DFT results

wurtzite Ga0.75Sc0.25N with Gd on 4.17% of the cation sites (stress-free, one quasi-random Ga34Sc12Gd2N48 cell) was studied in r2SCAN+rVV10 (remark: not checked against measurements), where its static permittivity perpendicular to c (at fixed strain) equals 10.72 and its static permittivity along c (at fixed strain) equals 13.11.

Within ωB97M-V/C-PCM//B3LYP-D4 with no outer waters, the binding of F⁻ to [MoF₄(H₂O)₂] in water to give [MoF₅(H₂O)]⁻ and H₂O (remark: the same calculation in ωB97M-V/SMD missed its lab check; a structure keeps a stray imaginary mode) is found to have a log10 of the binding constant at 25 °C of 20.8.

Within r2SCAN+rVV10, the reaction Si-N + H2S → Si-SH + H-N of one molecule with one Si-N bond in amorphous phase of Si₃N₄ (one typical bond, r = 1.65 Å, θ(Si–N–Si) = 129°, nearest neighbors of attacked Si: 4 N, of leaving N: 2 Si) (remark: a learned potential made the glass) is found to have a zero-point correction to the energy of the molecule beside the bond before it reacts (relative to the free gas and the empty glass) of 0.17 eV.

Within RPBE on rescaled PBEsol geometries, the (30-31) surface of Ru (P63/mmc) (unreconstructed, terrace ending in a close pair of planes, vicinal to (10-10), lowest-energy edge termination in PBEsol, whose least coordinated atom is Ru with 8 neighbours) (remark: not checked against measurements) is found to have a work function of 4.63 eV. When Ru (hexagonal close packed, P63/mmc) is measured, the work function is 4.71 eV.

Si-O bond breaking by HF₂⁻(aq) in SiO₂ modeled as a Si(OH)₃-OSi(OH)₃ cluster (4 added explicit waters, c(etchant) = 1 mol/L, along the associative path) was studied in r2SCAN-D4/SMD//B3LYP-D4 (remark: this method missed its lab check), where its Gibbs energy barrier at 25 °C (largest rise from the reactants or any minimum reached first) equals 43.9 kJ/mol and its log10 of the Eyring rate per bond in s⁻¹ (25 °C, 1 mol/L of etchant) equals 5.1.

Within RPBE//rev-vdW-DF2, the splitting of surface-bound CH₃O into surface-bound CH₃ and one oxygen adatom on the (001) face of beta-Mo₂N terminated by molybdenum and nitrogen is found to have an activation barrier from the adsorbed reactant of 1.54 eV.

B at the Σ9 (221)[1-10] symmetric tilt grain boundary in fcc Ir (interstitial solute, areal density 4.51 nm⁻²) was studied in r2SCAN + Landauer transport (remark: this method missed its lab check on pure metals' clean boundaries; may not be converged), where its specific resistance added to the clean boundary's equals 0.035 fΩ m², its specific resistance equals 0.669 fΩ m², its mean electron reflection probability equals 56.7 % and its Landauer conductance per area equals 0.8469 ×10¹⁵ S/m².

Within ωB97M(2)//PBE0-D3(BJ), the gas-phase reaction Sn(EtCp)2 → Sn(EtCp) + EtCp (remark: not checked against measurements) is found to have a bond dissociation enthalpy at 298 K of 277.7 kJ/mol.